First-principles data

compound & system & theory & remark & result \\
\hline
(001) facet of monoclinic-phase HfO$_2$, fluorinated to 7.6 bridging F per nm² & Cl atom (in Cl3Si; bonded to Si, and to Hf of the surface) of reacted SiCl4 (split into Cl3Si (on Hf and O) and Cl (on Hf)), coverage 0.95 per nm² & HSE06 ΔSCF on r²SCAN+rVV10 geometries & not checked against measurements; one of several forms of this termination; the surface is metastable, as it has a lower form; other products may be lower & core-level Cl 2p3/2 binding-energy shift (relative to Cl bonded to Si in gaseous SiCl4) -0.86 eV \\
hydroxylated monoclinic ZrO2(-111), with 4.5 bridging OH per nm² & Cl atom (bonded to Mo; one of 2 alike) of intact adsorbed MoOCl4, coverage 0.75 per nm² & HSE06 ΔSCF on r²SCAN+rVV10 geometries & not checked against measurements; a bond of the surface opens & core-level Cl 2p3/2 binding-energy shift (relative to Cl bonded to Mo in gaseous MoOCl4) -2.92 eV \\
bare β-Si3N4(0001) & Cl atom (bonded to Si, and to Si of the surface; Cl-Si 2.48 Å, Cl-surface Si 2.08 Å) of intact adsorbed Si2Cl6, coverage 0.67 per nm² & HSE06 ΔSCF on r²SCAN+rVV10 geometries & not checked against measurements; the surface is metastable, as it has a lower form; partly dissociated, with a bond stretched by over 18%; at best metastable, as a reacted form is lower & core-level Cl 2p3/2 binding-energy shift (relative to Cl bonded to Si in gaseous Si2Cl6) -0.99 eV \\
adsorbate-free W(110) & Cl atom (bonded to 3 W of the surface; one of 2 alike) of reacted WCl6 (split into Cl4W (on W) and 2 × Cl (on W)), coverage 0.88 per nm² & r²SCAN ΔSCF on r²SCAN+rVV10 geometries & not checked against measurements; other products may be lower & core-level Cl 2p3/2 binding-energy shift (relative to Cl bonded to W in gaseous WCl6, after adding the adsorbate-free surface's work function) -1.24 eV; initial-state part of the Cl 2p3/2 shift (relative to Cl bonded to W in gaseous WCl6, after adding the adsorbate-free surface's work function) 0.98 eV; final-state (screening) part of the Cl 2p3/2 shift (relative to Cl bonded to W in gaseous WCl6, after adding the adsorbate-free surface's work function) -2.22 eV \\
F-covered AlN(0001) (3 F per 4 topmost Al) & Cl atom (bonded to Si) of intact adsorbed SiCl4, coverage 1.00 per nm² & PBEsol ΔSCF on r²SCAN+rVV10 geometries & not checked against measurements; the slab has an unscreened polarization field; at best metastable, as a reacted form is lower; a bond of the surface opens & core-level Cl 2p3/2 binding-energy shift (relative to Cl bonded to Si in gaseous SiCl4) 0.25 eV \\
bare Si(100) in the p(2×2) buckled-dimer reconstruction & Cl atom (in Cl4Ta; bonded to Ta, and to Si of the surface) of reacted TaCl5 (split into Cl4Ta (on Si) and Cl (on Si)), coverage 0.85 per nm² & PBEsol ΔSCF on r²SCAN+rVV10 geometries & not checked against measurements; other products may be lower & core-level Cl 2p3/2 binding-energy shift (relative to Cl bonded to Ta in gaseous TaCl5, a mean over 5 such atoms) -1.42 eV \\
adsorbate-free Cu(111) & Cl atom (bonded to W, and to Cu of the surface; one of 2 alike) of intact adsorbed WCl5, coverage 1.14 per nm² & RPBE ΔSCF on r²SCAN+rVV10 geometries & not checked against measurements; may be in another magnetic state & core-level Cl 2p3/2 binding-energy shift (relative to Cl bonded to H in gaseous HCl, after adding the adsorbate-free surface's work function) -4.60 eV \\
gaseous carbon tetrachloride (CCl4) & Cl atom (bonded to C; one of 4 alike), isolated molecule & CCSD(T) with a fixed core hole on r²SCAN+rVV10 geometries & - & core-level Cl 2p3/2 binding-energy shift (relative to Cl bonded to H in gaseous HCl) -0.36 eV \\
θ-TaN(0001), with a full layer of NH in the places of the next N & Cl atom (in ClMoO2; bonded to Mo; accepting 2 H bonds from N) of the adsorbed product of the step N-H* + MoO2Cl2 → N-MoO2Cl* + HCl, coverage 1.12 per nm² & PBEsol ΔSCF on r²SCAN+rVV10 geometries & not checked against measurements; an idealized termination; the program warned about the relaxation's electronic state; the slab is probably too thin, so it may be 0.4 eV off; the product may have lower forms & core-level Cl 2p3/2 binding-energy shift (relative to Cl bonded to Mo in gaseous MoO2Cl2, after adding the adsorbate-free surface's work function) -4.54 eV \\
clean (111) facet of bixbyite-structured In$_2$O$_3$ & Cl atom (in Cl4Ta; bonded to Ta, and to In of the surface; Cl-Ta 2.55 Å, Cl-surface In 2.51 Å) of reacted TaCl5 (split into Cl4Ta (on In and O) and Cl (on In)), coverage 0.56 per nm² & HSE06 ΔSCF on r²SCAN+rVV10 geometries & not checked against measurements; other products may be lower & core-level Cl 2p3/2 binding-energy shift (relative to Cl bonded to Ta in gaseous TaCl5, a mean over 5 such atoms) -1.90 eV \\
bare Rh(111) & Cl atom (bonded to 3 Rh of the surface) of the adsorbed product of the step SiCl4 → SiCl3* + Cl*, coverage 1.01 per nm² & RPBE ΔSCF on r²SCAN+rVV10 geometries & not checked against measurements; the product may have lower forms & core-level Cl 2p3/2 binding-energy shift (relative to Cl bonded to Si in gaseous SiCl4, after adding the adsorbate-free surface's work function) -3.00 eV \\
hydroxylated hexagonal La2O3(0001), with 10.0 OH per nm² & Cl atom (in ClF, which has no bond to the surface; bonded to F; accepting an H bond from O) of reacted ClF3 (split into ClF2 (on La) and F (on La)), coverage 0.83 per nm² & PBEsol ΔSCF on r²SCAN+rVV10 geometries & not checked against measurements; one of several forms of this termination; the surface is metastable, as it has a lower form; other products may be lower; a little less sure, as it converged slowly & core-level Cl 2p3/2 binding-energy shift (relative to Cl bonded to 3 F in gaseous ClF3) -7.83 eV \\
bare NiAl(110) & Cl atom (bonded to Nb) of intact adsorbed NbCl5, coverage 1.08 per nm² & r²SCAN ΔSCF on r²SCAN+rVV10 geometries & not checked against measurements; a charge-transfer final state, so the main line may lie higher & core-level Cl 2p3/2 binding-energy shift (relative to Cl bonded to Nb in gaseous NbCl5, a mean over 5 such atoms, after adding the adsorbate-free surface's work function) -3.59 eV; final-state (screening) part of the Cl 2p3/2 shift (relative to Cl bonded to Nb in gaseous NbCl5, a mean over 5 such atoms, after adding the adsorbate-free surface's work function) -2.16 eV \\
(101) surface of α-cristobalite SiO$_2$ with a single-silanol density of 4.9 nm⁻² & Cl atom (in Cl3HOV; bonded to V; one of 2 alike) of the adsorbed product of the step O-H* + VOCl3 → O-VCl3(OH)*, coverage 0.61 per nm² & r²SCAN ΔSCF on r²SCAN+rVV10 geometries & not checked against measurements; the product may have lower forms & core-level Cl 2p3/2 binding-energy shift (relative to Cl bonded to V in gaseous VOCl3) -1.69 eV; initial-state part of the Cl 2p3/2 shift (relative to Cl bonded to V in gaseous VOCl3) -0.63 eV; final-state (screening) part of the Cl 2p3/2 shift (relative to Cl bonded to V in gaseous VOCl3) -1.06 eV \\
(0001)-oriented wurtzite-phase ZnO, surface-hydroxylated to 5.6 bridging OH groups/nm² & Cl atom (bonded to Si, and to Zn of the surface) of intact adsorbed SiH2Cl2, coverage 0.92 per nm² & r²SCAN ΔSCF on r²SCAN+rVV10 geometries & not checked against measurements; the slab has an unscreened polarization field; at best metastable, as a reacted form is lower; a bond of the surface opens & core-level Cl 2p3/2 binding-energy shift (relative to Cl bonded to Si in gaseous SiH2Cl2) -3.35 eV; initial-state part of the Cl 2p3/2 shift (relative to Cl bonded to Si in gaseous SiH2Cl2) -1.60 eV; final-state (screening) part of the Cl 2p3/2 shift (relative to Cl bonded to Si in gaseous SiH2Cl2) -1.75 eV \\
adsorbate-free Pt(111) & Cl atom (in AlCl2; bonded to Al) of the adsorbed product of the step AlCl3 → AlCl2* + Cl*, coverage 0.94 per nm² & r²SCAN ΔSCF on r²SCAN+rVV10 geometries & not checked against measurements; the program warned about the relaxation's electronic state; the product may have lower forms & core-level Cl 2p3/2 binding-energy shift (relative to Cl bonded to Al in gaseous AlCl3, after adding the adsorbate-free surface's work function) -2.47 eV; initial-state part of the Cl 2p3/2 shift (relative to Cl bonded to Al in gaseous AlCl3, after adding the adsorbate-free surface's work function) -0.37 eV; final-state (screening) part of the Cl 2p3/2 shift (relative to Cl bonded to Al in gaseous AlCl3, after adding the adsorbate-free surface's work function) -2.10 eV \\